Simulation summary

We ran PBEsol on CuSbF4 (Cmmm, #65) (at 8 gigapascals) (remark: doubtful) and found that its lattice constant b is 6.471 Å and its shortest distance from Cu to its first shell of neighbours is 1.956 Å.

When ZrNiH2 (Cmmm, #65) is calculated with PBEsol (remark: doubtful), the lattice constant b is 7.515 Å.

We ran r2SCAN on a 2D sheet of AuF2 and found that its lattice constant b is 6.072 Å and its mean distance from the Au site to its 4 nearest neighbours is 2.088 Å.

When CuGaBr4 (C2/m) (-1% uniaxial strain along [010]) is calculated with PBE+D3(BJ), the lattice constant b is 3.716 Å, the lattice constant c is 6.498 Å, the density is 5.091 g/cm³, the mean distance to the nearest neighbour is 2.562 Å, the shortest distance from Cu to its first shell of neighbours is 2.636 Å and the longest distance from Cu to its first shell of neighbours is 2.646 Å.